Q: What does ωB97M-V//ωB97X-D3(BJ) give for gaseous SnH2(OMe2) (name: (dimethyl ether)dihydridotin)?
A: The Sn 5p weight in the hole orbital created by vertical ionization is 56 %, the Sn 5s weight in the hole orbital created by vertical ionization is 22 %, the H 1s weight in the hole orbital created by vertical ionization is 19 % and the rms radius of the orbital vacated by ionization without geometry relaxation is 1.8 Å.

Q: What does ωB97M-V//ωB97X-D3(BJ) give for gaseous Sn(O2CH) (name: (formato)tin)?
A: The Sn 5p weight in the hole orbital created by vertical ionization is 95 % and the rms radius of the orbital vacated by ionization without geometry relaxation is 1.9 Å.

Q: What does ωB97M-V//ωB97X-D3(BJ) give for gaseous SnH(OH)2 (name: hydridodihydroxotin)?
A: The Sn 5p weight in the hole orbital created by vertical ionization is 37 %, the O 2p weight in the hole orbital created by vertical ionization is 23 %, the Sn 5s weight in the hole orbital created by vertical ionization is 22 %, the H 1s weight in the hole orbital created by vertical ionization is 13 %, the proportion of the orbital vacated on vertical ionisation lying outside the occupied shells of the free atoms is 5 % and the rms radius of the orbital vacated by ionization without geometry relaxation is 1.8 Å.

Q: What does ωB97M-V//ωB97X-D3(BJ) give for gaseous SnMe2(SiH3) (name: dimethyl(silyl)tin)?
A: The Sn 5p weight in the hole orbital created by vertical ionization is 66 %, the Sn 5s weight in the hole orbital created by vertical ionization is 11 %, the H 1s weight in the hole orbital created by vertical ionization is 8 %, the C 2p weight in the hole orbital created by vertical ionization is 6 %, the Si 3p weight in the hole orbital created by vertical ionization is 4 % and the rms radius of the orbital vacated by ionization without geometry relaxation is 2.0 Å.

Task: estimate the ωB97M-V//ωB97X-D3(BJ) result for gaseous SnMe2(NH2) (name: amidodimethyltin).
Answer: Sn 5p weight in the hole orbital created by vertical ionization 45 %, Sn 5s weight in the hole orbital created by vertical ionization 17 %, N 2p weight in the hole orbital created by vertical ionization 15 %, C 2p weight in the hole orbital created by vertical ionization 12 %, H 1s weight in the hole orbital created by vertical ionization 4 % and rms radius of the orbital vacated by ionization without geometry relaxation 2.0 Å

Task: estimate the ωB97M-V//ωB97X-D3(BJ) result for gaseous SnHF (name: fluorohydridotin).
Answer: Sn 5p weight in the hole orbital created by vertical ionization 40 %, H 1s weight in the hole orbital created by vertical ionization 27 %, Sn 5s weight in the hole orbital created by vertical ionization 22 %, F 2p weight in the hole orbital created by vertical ionization 8 % and rms radius of the orbital vacated by ionization without geometry relaxation 1.8 Å